Computed values

LaNiSn2 in Cmcm | r2SCAN | formation energy: -0.69 eV per atom
Mg8GaSn7As16 in I-4 | HSEsol | formation energy: -0.36 eV per atom
LaPt4Zn6 in P-6m2 | r2SCAN | formation energy: -0.68 eV per atom
cubic scandium sesquioxide in Ia-3, no spin | r²SCAN+rVV10 | formation energy: -3.91 eV per atom [measured: Sc2O3 (C-type (bcc), Ia-3): formation enthalpy = -1909 kJ/mol, or -3.957 eV/atom (298.15 K)]
strontium dinitrate (Sr(NO3)2) in Pa-3 | r2SCAN | formation energy: -1.17 eV per atom [measured: formation enthalpy = -233.8 kcal/mol (298 K)]
magnesium dibromide (MgBr2) in P-3m1 | r²SCAN+rVV10 | formation energy: -1.71 eV per atom [measured: formation enthalpy = -524.3 kJ/mol (hexagonal, 298 K)]
YNb15C8 in Cm, no spin | r2SCAN | formation energy: -0.52 eV per atom
Ga2SnTe in I-42d | r2SCAN | formation energy: -0.19 eV per atom
ZrTi3As4 in P3m1 | r2SCAN | formation energy: -1.12 eV per atom
CsPrZnTe3 in Cmcm | r2SCAN | formation energy: -1.32 eV per atom
ErBiCl6 in C2 | HSE06+D3 | formation energy: -1.83 eV per atom
LaBi7Si8O28 in C2 | r²SCANh | formation energy: -2.39 eV per atom
NbPt3 in Pmmn | r2SCAN | formation energy: -0.73 eV per atom
CsErZnTe3 in Cmcm | r2SCAN | formation energy: -1.30 eV per atom
CdInAsTe in R3m | r2SCAN | formation energy: -0.44 eV per atom
hollandite-type BaTi6O12 in I4/m | r²SCAN+U | formation energy: -3.32 eV per atom